formula	symmetry	case	method	remark	result
single Rh adatom on a MoTe2 monolayer	-	-	HSE06//r²SCAN+rVV10	the same calculation in r2SCAN+rVV10 missed its lab check on barriers	hopping diffusion barrier in the easiest direction 0.713 eV
HfZrO4	Pc	Si on Hf's site next to W on Hf's site, polar orthorhombic phase, Hf and Zr in alternate (001) planes, charge +2, C1 symmetry, local vibrational mode: the highest of 3 found about its light atoms	r2SCAN	its lab check passed, but had no case like this	harmonic wavenumber 887 cm-1; harmonic wavenumber (96-site cell, one k-point) 891 cm-1; harmonic wavenumber (³⁰Si in place of ²⁸Si at the defect's Si) 882 cm-1; harmonic wavenumber (¹⁸O in place of ¹⁶O at an O 1.67 Å from the defect's Si) 854 cm-1
polar orthorhombic Hf0.5Zr0.5O2 (S.G. 29, Pca21), 3.12% O site vacancies, uncompensated	-	(001) film at -2% biaxial strain, one quasi-random Hf16Zr16O62 cell, lowest unconstrained path found for polarization reversal in 32 formula units	HSE06 on r²SCAN+rVV10 geometries	not checked against measurements; a path that begins at a vacancy wasn't tried	switching barrier 36.0 meV per formula unit
monoclinic Ga2O3	-	pair made of a Be dopant on a Ga site and an In dopant on a Ga site, charge 0, spin 1/2, on the Ga site with 4 O at a mean 1.84 Å and the Ga site with 6 O at a mean 2.00 Å, about C1 symmetry, nucleus: In with 6 O at 2.06 to 2.22 Å, part of the defect, 2.22 Å from the atom with the most spin	DD-PBE0 on HSE06 geometries	the isotropic part lacks core polarization	isotropic ¹¹⁵In hyperfine coupling a -75.1 MHz; axial ¹¹⁵In hyperfine coupling b (A∥ = a + 2b) -3.01 MHz
a-Ga-Zn-O (cation ratio Ga:Zn = 5:1)	-	Ga atom (bonded to 4 O; 3.64 Å from the defect) at interstitial H (charge -1; as H on metal; nearest metals Ga at 1.6 Å, Zn at 2.0 Å, Ga at 3.1 Å, Zn at 3.1 Å and Zn at 3.2 Å)	r2SCAN	such values missed their lab check; a learned potential made the glass; usually not the lowest form at this charge; includes a lasting rearrangement of the glass	quadrupole coupling C_Q of ⁷¹Ga 18.2 MHz; field-gradient asymmetry η 0.29
initially clean amorphous HfO2 after adsorption of 5.0 HBr/nm²	-	reaction HBr(g) → HBr(surface, split or whole), 1.20 nm² cell	r²SCAN+rVV10	not checked against measurements; a rebuilt layer, which a real surface needn't reach; one patch of a glass that a learned potential made	mean reaction energy (from zero up to this coverage) -1.75 eV; mean reaction energy (from 2.5 per nm² up to this coverage) -1.33 eV
cuprite (Cu2O)	-	pair made of a Cl dopant on an O site and a N dopant on an O site, charge 0, atom: Cl with 4 Cu at 2.14 to 2.80 Å, part of the defect	r²SCAN ΔSCF	such values missed their lab check, which had only other elements	core-level Cl 2p binding-energy shift (relative to Cl on O's site at charge +1) -1.39 eV; initial-state part of the Cl 2p shift (relative to Cl on O's site at charge +1) -1.41 eV; final-state (screening) part of the Cl 2p shift (relative to Cl on O's site at charge +1) 0.02 eV
the reaction RhHF5* + H* → RhF5* + H2* on Rh(111)	-	-	optB88-vdW//rev-vdW-DF2	the same calculation in rev-vdW-DF2 missed its lab check; the path's real top is probably higher; probably too high; only an estimate, as no saddle converged	activation barrier from the separately adsorbed reactants 0.27 eV